Computed values

Crystal & Space group & System & Functional & Result & experiment \\
\hline
K4Pr2Se2S5 & P2 & - & r2SCAN meta-GGA & incompressibility 31 GPa & - \\
NiV2Se6 & C2/m & spin-orbit: if heavy & r2SCAN meta-GGA & logarithmic average phonon frequency ω$_{log}$ in r2SCAN, including any spin-orbit correction 11.8 meV; London magnetic penetration depth of the defect-free crystal (r2SCAN plus any SOC correction) 128 nm; r2SCAN superconducting coherence length in the clean limit, including any spin-orbit correction 537 nm; λ × mean-squared phonon energy from r2SCAN (SOC correction included, if any) 145 meV² & - \\
Y$_3$BiN$_2$ & P6$_3$/mmc & - & r2SCAN meta-GGA & G-modulus 59 GPa; Young's modulus (Y) 151 GPa & - \\
As$_2$S$_3$ & P3$_1$ & - & HSE06 hybrid DFT & theoretical band gap 2.09 eV & As2S3 (amorphous): optical gap 2.34 eV (optical absorption) \\
KMgAsO$_4$ & P6$_3$ & (11-20) surface plane & r2SCAN meta-GGA & E$_{surf}$ 0.77 J/m² & - \\
MgZnO2 & Pna21 & - & r2SCAN meta-GGA & ΔE$_f$ -2.25 eV per atom & - \\
KPbInMoO6 & R3 & - & r2SCAN meta-GGA & volume per atom 13.3 Å^3/atom & - \\
NiGeSe & P2$_1$3 & - & r2SCAN meta-GGA & incompressibility 112 GPa & - \\